First-principles data

Y5AgCu2 (I4/mcm, #140), neutral vacancy on the yttrium sublattice (V_Y) (12-fold site), 32-atom supercell, referenced to the pure elements by PBEsol => formation energy 1.86 eV
calcium titanate (R-3, #148), neutral interstitial oxygen (O_i), 40-atom supercell, referenced to the pure elements by MACE-MPA-0 (machine-learned potential) => formation energy 1.08 eV
La8Ge5Sb (I-4), neutral Ge vacancy (site 2 of 2), 28-atom cell, from the pure elements by HSE06 (remark: doubtful: it includes the strain energy of another functional's geometry) => formation energy 3.01 eV
Cd3S2Te (P6_3mc, #186), neutral vacancy on the sulfur sublattice (V_S) (site 2 of 2), 48-atom supercell, referenced to the pure elements by MS1 (remark: doubtful: it includes the strain energy of another functional's geometry) => formation energy 2.67 eV
Mg3La4Zn (P4/mmm), neutral Zn vacancy, 32-atom cell, from the pure elements by r2SCAN => formation energy 1.26 eV
SnGe5Si8 (Cm, #8), neutral vacancy on the silicon sublattice (V_Si) (site 7 of 8), 28-atom supercell, referenced to the pure elements by HSE06 (remark: doubtful: it includes the strain energy of another functional's geometry) => formation energy 3.25 eV
ZrPt2Si2 (P4/nmm), neutral Si interstitial, 40-atom cell, from the pure elements by r2SCAN => formation energy 3.52 eV
ZrNbTe4 (C2/m), neutral Zr-on-Nb antisite, 36-atom cell, from the pure elements by HSE06+D3(BJ) (remark: doubtful: it includes the strain energy of another functional's geometry) => formation energy -2.00 eV
CdHg4Se3Te2 (Cm, #8), neutral vacancy on the mercury sublattice (V_Hg) (site 1 of 4), 30-atom supercell, referenced to the pure elements by r2SCAN+D3(BJ) (remark: doubtful: it includes the strain energy of another functional's geometry) => formation energy 2.03 eV
MoCoPt14 (P4/mmm, #123), neutral vacancy on the platinum sublattice (V_Pt) (site 3 of 5), 32-atom supercell, referenced to the pure elements by SevenNet-l3i5 (machine-learned potential) => formation energy 0.84 eV
BaCuBi (P6_3/mmc, #194), neutral vacancy on the copper sublattice (V_Cu), 24-atom supercell, referenced to the pure elements by r2SCAN+SOC => formation energy -0.24 eV
SrY2Ag2Al7 (C2/m, #12), neutral yttrium-on-silver antisite defect (Y_Ag), 36-atom supercell, referenced to the pure elements by PBEsol => formation energy 1.32 eV
SrVNiAs2 (I-4m2, #119), neutral hydrogen at an interstitial site (H_i), 25-atom supercell, referenced to the pure elements by AM05 (remark: doubtful: it includes the strain energy of another functional's geometry) => formation energy 0.19 eV
rubidium potassium niobium oxide Rb2KNbO4 (I-42m, No. 121), neutral potassium antisite on the rubidium site, 40-atom supercell, elemental reference states by MACE-MPA-0+D3(BJ) (machine-learned potential) => formation energy -0.17 eV
Sc6InAlN8 (Cm, #8), neutral vacancy on the scandium sublattice (V_Sc) (site 4 of 6), 32-atom supercell, referenced to the pure elements by r2SCAN+SOC (remark: doubtful: it includes the strain energy of another functional's geometry) => formation energy 9.80 eV
AgNCO (Cmcm), neutral Ag interstitial, 32-atom cell, from the pure elements by rVV10 => formation energy 1.93 eV
W5MoIr5Cu (Pm, #6), neutral iridium-on-tungsten antisite defect (Ir_W) (site 3 of 5), 24-atom supercell, referenced to the pure elements by PET-MAD-S 1.6 (machine-learned potential) => formation energy -0.19 eV
V2W (Fd-3m, #227), neutral vanadium-on-tungsten antisite defect, supercell size: 24 atoms, chemical potential limit: W-rich by r2SCAN => formation energy 0.28 eV
HfNbZn2 (P4/mmm, #123), neutral vacancy on the zinc sublattice (V_Zn), 32-atom supercell, referenced to the pure elements by vdW-DF-C09 (remark: doubtful: it includes the strain energy of another functional's geometry) => formation energy 2.78 eV
TaMoCuAl8 (Cm, #8), neutral vacancy on the aluminum sublattice (V_Al) (next to 8 Al, 2 Mo and 2 Ta), 33-atom supercell, referenced to the pure elements by r2SCAN => formation energy 2.06 eV
CaRuO4 (I4_1, #80), neutral interstitial calcium (Ca_i), 24-atom supercell, referenced to the pure elements by AM05 (remark: doubtful: it includes the strain energy of another functional's geometry) => formation energy -3.26 eV
Hf6ZrCN6 (R3m, #160), neutral vacancy on the nitrogen sublattice (V_N) (site 3 of 6), 56-atom supercell, referenced to the pure elements by OFR2 (remark: doubtful: it includes the strain energy of another functional's geometry) => formation energy 3.71 eV
Sc6NbO12 (R-3, #148), neutral hydrogen at an interstitial site (H_i), 38-atom supercell, referenced to the pure elements by rev-vdW-DF2 (remark: doubtful: it includes the strain energy of another functional's geometry) => formation energy -1.90 eV
CaRu2O6 (P-31m), neutral O vacancy, 27-atom cell, from the pure elements by r2SCAN+D3(BJ)-ATM (remark: doubtful: the cells may be in different spin or electronic states, so their differences needn't come from the stated change) => formation energy 1.33 eV
NbWMo14 (P4/mmm, #123), neutral vacancy on the molybdenum sublattice (V_Mo) (site 5 of 5), 32-atom supercell, referenced to the pure elements by r2SCAN => formation energy 3.25 eV
Cd7ZnSe5Te3 (P3m1), neutral Te vacancy (site 3 of 3), 48-atom cell, from the pure elements by HSE06 (remark: doubtful: it includes the strain energy of another functional's geometry) => formation energy 2.47 eV
Sr2SbSnAs (P-1, #2), neutral vacancy on the tin sublattice (V_Sn), 30-atom supercell, referenced to the pure elements by HSE06 (remark: doubtful: it includes the strain energy of another functional's geometry) => formation energy 1.20 eV
Pd2SeS3 (Pc), neutral Pd vacancy (site 2 of 2), 24-atom cell, from the pure elements by BEEF-vdW (remark: doubtful: it includes the strain energy of another functional's geometry) => formation energy 1.38 eV
MgIrCuAl (F-43m, #216), neutral iridium-on-copper antisite defect (Ir_Cu), 32-atom supercell, referenced to the pure elements by MS-B86bl (remark: doubtful: it includes the strain energy of another functional's geometry) => formation energy -0.93 eV
Cs5CuBi2 (R-3m), neutral Bi vacancy, 32-atom cell, from the pure elements by SevenNet-0+D3(BJ) (machine-learned potential) => formation energy 1.64 eV
aluminum niobate (C2/c, #15), neutral niobium-on-aluminum antisite defect (Nb_Al), 24-atom supercell, referenced to the pure elements by PBEsol (remark: doubtful) => formation energy 2.60 eV
Co5CuAl6 (Cmmm, #65), neutral vacancy on the aluminum sublattice (V_Al) (next to 6 Al, 6 Co and 2 Cu), 36-atom supercell, referenced to the pure elements by HSE06 (remark: doubtful: it includes the strain energy of another functional's geometry) => formation energy 3.20 eV